First-principles data

amorphous InGaZnO4 with 6.9 OH per nm², reaction Mo(CO)6 → Mo(CO)5* + CO, 1.16 nm² cell
functional: ωB97M-V//r²SCAN+rVV10
remark: not checked against measurements; one patch of a glass that a learned potential made; the slab has a lower form
ΔE_rxn (separated reactants → adsorbed products): -0.29 eV
energy of the separated products relative to the separated reactants: -0.08 eV
energy required to desorb the gaseous product: 0.20 eV

non-crystalline Si3N4 functionalized with NH2 at 4.3 groups/nm² and NH at 4.3 groups/nm², intact adsorbed BCl3, surface coverage 0.86 nm⁻²
functional: r²SCAN on r²SCAN+rVV10 geometries
remark: one small patch, and a learned potential made the glass; the surface is metastable, as it has a lower form
vacuum-level shift upon adsorption (vs. the adsorbate-free surface): 1.49 eV

In-Ga-Zn oxide (amorphous, 1:1:2 metal atomic ratio), O atom (neighbours Zn at 1.96 Å (which has 4 O), In at 2.05 Å (4 O), In at 2.14 Å (5 O); 2.45 Å from the defect) at an O vacancy (charge +2; the missing O was bonded to 2 In and 1 Ga; nearest metals In at 2.2 Å, Ga at 2.5 Å, In at 2.5 Å, Zn at 3.4 Å and In at 3.9 Å)
functional: r²SCAN ΔSCF
remark: not checked against measurements; a learned potential made the glass; includes a lasting rearrangement of the glass; without the cell's charged background, about 0.2 eV higher per unit of positive charge
core-electron binding energy shift ΔCEBE of O 1s from the O mean in the defect-free film: -0.51 eV

ZnO, complex of Zn-site Li and a vacancy on the O sublattice, most stable geometry for each charge state
functional: DD-r²SCAN
remark: not checked against measurements
(+/-) CTL above the VBM: 2.66 eV
pressure dependence of the (+1/-1) level above EV, d(ET − EV)/dP: -55 meV/GPa
pressure derivative of the (+1/-1) level depth below the conduction-band minimum: 71 meV/GPa

gaseous Sn(NMe2), name: (dimethylamido)tin
functional: ωB97M-V without VV10//ωB97X-D3(BJ)
remark: not checked against measurements
isotropic static electronic polarizability: 13.1 Å³

S substituting for Si at the coincidence interface of B20 CoSi(001) with Ta-terminated WC-type TaN(0001), solute replacing the most compressed Si atom, one per 1.54 nm², 8:21 surface-cell coincidence, 0° rotation, strain on TaN -0.5% and -1.5%
functional: r2SCAN
remark: not checked against measurements; an idealized interface, with no sites tried inside the TaN; the host has moments that may be an artifact; the interface was relaxed in a higher electronic state
E_seg relative to a substitutional site in bulk CoSi (negative if bound): -0.57 eV

gaseous MoH2(EtCp)2
functional: PBE0-D3(BJ)
shortest Mo-C distance from centre to ligand: 2.225 Å
length of the longest bond between the Mo center and a ligand C atom: 2.341 Å
Mo-H bond length (central atom to ligand): 1.674 Å
partial charge on the central Mo from intrinsic atomic orbitals: 0.65 e
partial atomic charge of the central Mo by Bader partitioning: 1.29 e

wurtzite-type GaN with lutetium substituted on 33.3% of the cation sites, (0001) epitaxial film, -2% biaxial strain, alloy modeled by one Ga32Lu16N48 SQS
functional: PBEsol
remark: not checked against measurements
thickness-mode electromechanical coupling coefficient kt²: 4.2 %

clean Si(001)-(2×1) with its surface layer replaced by Ge, reaction SiH2Cl2(g) → SiHCl2* + H* (dissociative adsorption) at the two atoms of one dimer (bare Ge and bare Ge), 2.36 nm² surface cell
functional: RPBE//r²SCAN+rVV10
remark: r2SCAN+rVV10 missed its lab check on barriers
activation barrier relative to the adsorbed state: 0.65 eV
relative energy of the transition state (zero = separated reactants): 0.80 eV
reverse reaction barrier: 1.58 eV
overall barrier height, largest energy difference between any state and a later, higher one: 0.80 eV

oxygen vacancy (V_O) close to the interface between amorphous SiO2 and amorphous InGaZnO4, 0.3 angstroms inside the SiO2 (amorphous) from interface 1
functional: TASK
remark: one site in one model; shallow levels aren't counted; a nearby site is lower; a lower state of another sort isn't counted
energetically favored charge state with the Fermi level at the top of the valence band of amorphous InGaZnO4: 2 e
stable charge state at the CBM of amorphous InGaZnO4: 0.00 e

the gas-phase ion-pair formation e⁻ + Hf(CH2SiMe3)Cl3 → Hf(CH2SiMe3)Cl2⁺ (rearranged) + Cl⁻ + e⁻
functional: ωB97M-V//ωB97X-D3(BJ)
remark: not checked against measurements
0 K thermochemical threshold energy: 7.54 eV

CH2 on CH3/Rh(111) at a precoverage of 7.9 CH3/nm², surface cell area 1.01 nm²
functional: rev-vdW-DF2
remark: the layer rearranges into a higher form than its reference, and a lower one may exist; the search may have missed a lower arrangement of the layer
nearest-neighbour C_ads–Rh_surf distance: 2.00 Å
nearest-neighbour H_ads–Rh_surf distance: 1.82 Å
longest carbon-hydrogen bond length in the adsorbate: 1.19 Å